DFT results

The reaction SiH3(NiPr2) → SiH3* + NiPr2* (dissociative adsorption) on bare rutile TiO2(110) (1.15 nm² cell) was studied in r2SCAN+rVV10 (remark: sensitive to the slab's thickness), where its transition-state Bader charge of the reacting Ti atom equals 2.31 e, its transition-state Bader charge of the reacting O atom equals -1.38 e, its transition-state Bader charge of the reacting Si atom equals 2.89 e and its transition-state Bader charge of the reacting N atom equals -1.25 e. The reaction SiH2I2 → SiH2I* + I* (dissociative adsorption) on adsorbate-free TiN(100) (1.16 nm² surface cell) was studied in r2SCAN+rVV10 (remark: its electronic state is in doubt), where its transition-state Bader charge of the reacting Ti atom equals 1.87 e, its transition-state Bader charge of the reacting Si atom equals 1.38 e and its transition-state Bader charge of the reacting I atom equals -0.60 e.